Calculated properties

| Crystal | Space group | Case | Method | Remark | Principal ¹⁷O hyperfine value (smallest in size) [MHz] | Principal ¹⁷O hyperfine value (middle in size) [MHz] | Principal ¹⁷O hyperfine value (largest in size) [MHz] | Core-polarization part of the isotropic ¹⁷O hyperfine coupling [MHz] |
|---|---|---|---|---|---|---|---|---|
| m-HfO₂ | - | Lu_Hf–Cuᵢ complex, charge +1, spin 1/2, about C1 symmetry, nucleus: O with 1 Cu at 1.92 Å and 3 Hf at 2.14 to 2.21 Å, 1.92 Å from the atom with the most spin | hybrid DFT (HSE06) | - | -24.0 | -24.3 | -73.1 | 13.0 |
| β-Ga₂O₃ | - | Zn_Ga–Zn_Ga complex, charge -1, spin 1/2, on the Ga site with 4 O at a mean 1.84 Å and the Ga site with 4 O at a mean 1.84 Å, about Cs symmetry, nucleus: O with 3 Ga at 1.85 to 1.99 Å, 2.55 Å from the atom with the most spin | hybrid DFT (HSE06) | - | -8.19 | -8.23 | -58.7 | 14.1 |
| alpha-Al₂O₃ | - | Hf_Al–Va_Al complex, charge +2, spin 2, about C1 symmetry, nucleus: O with 3 Al at 1.89 to 1.96 Å, 3.22 Å from the atom with the most spin | hybrid DFT (HSE06) | the ground state is unsure | 17.6 | 18.4 | -74.5 | 26.1 |
| HfZrO4 | Pc | Ga on Hf's site next to W on Hf's site, polar orthorhombic phase, Hf and Zr in alternate (001) planes, charge 0, spin 1/2, about C1 symmetry, nucleus: O with 1 W at 2.04 Å, 2 Zr at 2.15 to 2.33 Å and 1 Hf at 2.31 Å, 2.04 Å from the atom with the most spin | hybrid DFT (HSE06) | - | 4.85 | 6.13 | -9.83 | 2.28 |
| monoclinic ZrO₂ | P2₁/c, monoclinic | Tc_Zr center, charge -3, spin 1, about C1 symmetry, nucleus: O with 3 Zr at 2.06 to 2.16 Å, 2.96 Å from the atom with the most spin | hybrid DFT (HSE06) | this charge is never the stable one; the ground state is unsure | -10.3 | -10.3 | -16.4 | 1.31 |